Calculated properties

* monoclinic CsFe2S3 in C2/m, point defect V_S^0 (6-fold site), 24-atom supercell, elemental reference states: PBEsol formation energy 2.56 eV
* rhombohedral LiSr3TaO6 in R-3c, point defect V_Ta^0, 44-atom supercell, elemental reference states: AM05 (remark: doubtful: it includes the strain energy of another functional's geometry) formation energy 16.73 eV
* cubic Fe3As in Pm-3n, point defect V_Fe^0, 32-atom host supercell, Fe-rich regime: MACE-MPA-0 (machine-learned potential) formation energy 0.19 eV
* Y8CP3S4 in R-3m, neutral S vacancy (site 1 of 2), 32-atom cell, from the pure elements: r²SCAN formation energy 4.96 eV
* Ca3Mg4La in P4/mmm, neutral Ca interstitial, 32-atom cell, from the pure elements: LDA (remark: doubtful: it includes the strain energy of another functional's geometry) formation energy 1.40 eV
* monoclinic Sc6SnSe5 in C2/m, point defect V_Se^0 (site 1 of 3), 36-atom supercell, elemental reference states: SevenNet-l3i5 (machine-learned potential) formation energy 4.14 eV
* orthorhombic RhNi4CuAl6 in Amm2, point defect Cu_Ni^0 (site 2 of 4), 24-atom supercell, elemental reference states: rVV10 (remark: doubtful: it includes the strain energy of another functional's geometry) formation energy 0.97 eV
* orthorhombic ordered Mg0.5Zn0.5O in Cmmm, point defect V_Zn^0 (site 2 of 2), 24-atom supercell, elemental reference states: PBEsol+D3(BJ) formation energy 5.12 eV
* monoclinic NiCu2Al in Cm, point defect V_Cu^0 (next to 3 Al and 9 Cu), 36-atom supercell, elemental reference states: BEEF-vdW (remark: doubtful: it includes the strain energy of another functional's geometry) formation energy 0.95 eV
* monoclinic Sc3RhZn8 in Cm, point defect V_Sc^0 (next to 1 Rh, 3 Sc and 12 Zn), 36-atom supercell, elemental reference states: LDA (remark: doubtful: it includes the strain energy of another functional's geometry) formation energy 3.14 eV
* cubic MgFe2 in Fd-3m, point defect V_Fe^0, 24-atom host supercell, Mg-rich regime: SevenNet-l3i5 (machine-learned potential) formation energy 0.84 eV
* tetragonal ordered Cs0.5Rb0.5H in P4/mmm, point defect V_Rb^0, 32-atom supercell, elemental reference states: PBEsol formation energy 2.12 eV
* Zr2AgZn6 in P6/mmm, neutral Zr-on-Zn antisite, 27-atom cell, from the pure elements: PBEsol formation energy 1.02 eV
* trigonal Ca2Pt6Si3 in P31m, point defect Si_Pt^0 (10-fold site), 33-atom supercell, elemental reference states: r2SCAN+SOC formation energy 0.61 eV
* cubic LiZrRhPb in F-43m, point defect V_Zr^0, 32-atom supercell, elemental reference states: MACE-MPA-0 (machine-learned potential) formation energy 1.29 eV
* portlandite (CaH2O2), point defect V_H^0, 45-atom supercell, elemental reference states: r²SCAN (remark: doubtful: it includes the strain energy of another functional's geometry) formation energy 2.99 eV
* tetragonal Pt5Cu in P4/mmm, point defect C_i^0, 24-atom host supercell, Pt-rich regime: MACE-MPA-0 (machine-learned potential) formation energy 1.83 eV
* ordered PtS1.5Se0.5, point defect V_S^0 (site 1 of 3) in a sheet, 36-atom supercell, elemental reference states: r²SCAN formation energy 2.09 eV
* tetragonal Sc4Ni5Zn in P4/mmm, point defect V_Zn^0, 40-atom supercell, elemental reference states: r2SCAN+rVV10 formation energy 1.92 eV
* tetragonal Mg2HfPd9 in P4/mmm, point defect V_Pd^0 (site 2 of 4), 48-atom supercell, elemental reference states: r2SCAN+SOC (remark: doubtful: it includes the strain energy of another functional's geometry) formation energy 1.35 eV
* monoclinic TaSi7C8 in Cm, point defect Ta_Si^0 (site 7 of 7), 32-atom supercell, elemental reference states: HSE06 (remark: doubtful: it includes the strain energy of another functional's geometry) formation energy 2.95 eV
* tetragonal ordered Ta0.8Nb0.2 in I4/m, point defect Ta_Nb^0, 25-atom host supercell, Nb-rich regime: HSE06 (remark: doubtful: it includes the strain energy of another functional's geometry) formation energy 0.04 eV
* Sr2Pd3AsP2 in Immm, neutral Sr-on-Pd antisite (site 1 of 4), 32-atom cell, from the pure elements: PET-MAD-S 1.6 (machine-learned potential) formation energy 0.82 eV
* tetragonal Ca2HfPt4Ga3 in P-4m2, point defect V_Pt^0 (site 2 of 3), 30-atom supercell, elemental reference states: PBEsol formation energy 1.97 eV